HISS gives the point defect W_Hf in baddeleyite-type hafnium(IV) oxide (M_tot = 1 μ_B at q = +1, M_tot = 2 μ_B at q = 0) (remark: the host also self-traps holes; such values missed their lab check) a vertical emission energy if radiative (hole capture at charge 0) of 2.85 eV and a vertical photoionization energy (hole release from charge +1) of 4.97 eV. DD-r2SCAN predicts that the point defect Si_i in beta-trisilicon tetranitride (space group P6_3/m) (M_tot = 0 μ_B at q = 0, M_tot = 1 μ_B at q = -1) (remark: the spin is unsure; a lower electronic state was found; such values missed their lab check) has a vertical emission energy if radiative (electron capture at charge 0) of 0.77 eV, a vertical photoionization energy (electron release from charge -1) of 3.69 eV, a vertical emission energy if radiative (hole capture at charge -1) of 3.26 eV and a vertical photoionization energy (hole release from charge 0) of 6.18 eV. HISS predicts that the point defect Sc_Si in quartz (silicon(IV) oxide) (space group P3_221) (spin-polarized, total moment 2 μB at charge state +1 and 1 μB at charge state 0, not the lowest-energy structure but a metastable one at charge state +1) (remark: the same atoms are lower as another defect; such values missed their lab check) has a vertical emission energy if radiative (electron capture at charge +1) of 6.41 eV and a vertical photoionization energy (hole release from charge +1) of 2.56 eV. DFT-r2SCAN predicts that a Vac_Ga-H_i pair in gallium mononitride (M_tot = 1 μ_B at q = +1, M_tot = 2 μ_B at q = 0) (remark: the spin is unsure; may be a broken-symmetry spin state; such energies were too low in their lab check) has a vertical emission energy if radiative (electron capture at charge +1) of 1.95 eV and a vertical photoionization energy (hole release from charge +1) of 0.42 eV.